{"formula": "ErRh3Zn2", "sg": "P-3m1, No. 164", "xc": "r2SCAN", "shear modulus [GPa]": 60, "Young's modulus of elasticity [GPa]": 159}
{"formula": "Ho4Te3S4", "sg": "C2/m, No. 12", "xc": "r2SCAN+rVV10", "shear modulus [GPa]": 29, "Young's modulus of elasticity [GPa]": 75}
{"formula": "In31TiTe16S32", "sg": "P1, No. 1", "xc": "r2SCAN+rVV10", "shear modulus [GPa]": 13, "Young's modulus of elasticity [GPa]": 32}
{"formula": "Sc2Ti2O7", "sg": "C2/m", "xc": "r2SCAN+rVV10", "shear modulus [GPa]": 51, "Young's modulus of elasticity [GPa]": 137}
{"formula": "Ru3Rh4", "sg": "I4/mmm, No. 139", "xc": "r2SCAN", "shear modulus [GPa]": 187, "Young's modulus of elasticity [GPa]": 466}
{"formula": "Sc3Ni2Al4", "sg": "P-6, No. 174", "xc": "r2SCAN", "shear modulus [GPa]": 60, "Young's modulus of elasticity [GPa]": 152}
{"formula": "KNi3Ge2", "sg": "P63/mmc", "xc": "r2SCAN", "shear modulus [GPa]": 25, "Young's modulus of elasticity [GPa]": 67}
{"formula": "Ca4Mg3Al5", "sg": "P63/mmc", "xc": "r2SCAN+rVV10", "shear modulus [GPa]": 35, "Young's modulus of elasticity [GPa]": 84}
{"formula": "Li5Ni9P7", "sg": "P-6, No. 174", "xc": "r2SCAN", "shear modulus [GPa]": 70, "Young's modulus of elasticity [GPa]": 179}
{"formula": "RuAl2", "sg": "I4/mmm, No. 139", "xc": "r2SCAN", "shear modulus [GPa]": 138, "Young's modulus of elasticity [GPa]": 332}
{"formula": "Zr2CoCuGe2", "sg": "Pmc21", "xc": "r2SCAN+rVV10", "shear modulus [GPa]": 84, "Young's modulus of elasticity [GPa]": 211}
{"formula": "Ba8Sr7MoO4(O2)14", "sg": "P1", "xc": "r2SCAN", "shear modulus [GPa]": 27, "Young's modulus of elasticity [GPa]": 70}
{"formula": "Gd2BiN", "sg": "P4/nmm, No. 129", "xc": "r2SCAN", "shear modulus [GPa]": 31, "Young's modulus of elasticity [GPa]": 82}
{"formula": "Cu9Si2O8(NO3)", "sg": "P1, No. 1", "xc": "r2SCAN", "shear modulus [GPa]": 26, "Young's modulus of elasticity [GPa]": 70}
{"formula": "TaBe2", "sg": "Fd-3m, No. 227", "xc": "r2SCAN", "shear modulus [GPa]": 134, "Young's modulus of elasticity [GPa]": 321}
{"formula": "HfZr2N4", "sg": "Pnma, No. 62", "xc": "r2SCAN", "shear modulus [GPa]": 131, "Young's modulus of elasticity [GPa]": 332}
{"formula": "ScAl7Ta16O48", "sg": "Fmmm", "xc": "r2SCAN", "shear modulus [GPa]": 124, "Young's modulus of elasticity [GPa]": 321}
{"formula": "PbSnTe2", "sg": "P4/mmm", "xc": "r2SCAN+rVV10", "shear modulus [GPa]": 29, "Young's modulus of elasticity [GPa]": 73}
{"formula": "NbNiSi", "sg": "Pnma, No. 62", "xc": "r2SCAN", "shear modulus [GPa]": 104, "Young's modulus of elasticity [GPa]": 270}
{"formula": "Sc2MgHf", "sg": "Pmm2", "xc": "PBEsol", "shear modulus [GPa]": 23, "Young's modulus of elasticity [GPa]": 63}
{"formula": "Hf2NbTl", "sg": "P4/mmm", "xc": "r2SCAN", "shear modulus [GPa]": 48, "Young's modulus of elasticity [GPa]": 126}
{"formula": "hexagonal Pd2Ge", "sg": "P-62m", "xc": "r2SCAN", "shear modulus [GPa]": 44, "Young's modulus of elasticity [GPa]": 121}
{"formula": "Sc10In3Te3", "sg": "P-62m", "xc": "r2SCAN", "shear modulus [GPa]": 47, "Young's modulus of elasticity [GPa]": 116}
{"formula": "Li2PbO3", "sg": "C2/c", "xc": "r2SCAN", "shear modulus [GPa]": 53, "Young's modulus of elasticity [GPa]": 132}
{"formula": "BaPbOTe", "sg": "C2/m, No. 12", "xc": "r2SCAN+rVV10", "shear modulus [GPa]": 8, "Young's modulus of elasticity [GPa]": 21}
{"formula": "TiV4W", "sg": "C2/m", "xc": "r2SCAN", "shear modulus [GPa]": 69, "Young's modulus of elasticity [GPa]": 179}
{"formula": "Zr5Sb3S", "sg": "P63/mcm", "xc": "PBEsol", "shear modulus [GPa]": 66, "Young's modulus of elasticity [GPa]": 169}
{"formula": "Nd5SnTe5", "sg": "C2/m, No. 12", "xc": "r2SCAN+rVV10", "shear modulus [GPa]": 30, "Young's modulus of elasticity [GPa]": 74}
{"formula": "NaTl3Se4", "sg": "P4/mcc, No. 124", "xc": "r2SCAN", "shear modulus [GPa]": 11, "Young's modulus of elasticity [GPa]": 29}
{"formula": "Sr2CuO3", "sg": "Immm, No. 71", "xc": "r2SCAN+U", "shear modulus [GPa]": 61, "Young's modulus of elasticity [GPa]": 154}
{"formula": "Pb3(SeO3)2I2", "sg": "C2/c, No. 15", "xc": "r2SCAN", "shear modulus [GPa]": 14, "Young's modulus of elasticity [GPa]": 35}
{"formula": "La3Pd2Cu3", "sg": "P-62m", "xc": "r2SCAN+rVV10", "shear modulus [GPa]": 22, "Young's modulus of elasticity [GPa]": 59}